Computed values

At the DFT (PBEsol) level, zinc-blende InP (F-43m) shows a theoretical electronic band gap of 0.57 eV. Experiment gives it a band gap of 1.35 eV (300 K).

According to hybrid DFT (HSE06), the (110) KNaPdSe2 surface (Cmc21, No. 36) (slab thickness = 10.7 Å) has a theoretical electronic band gap of 0.30 eV.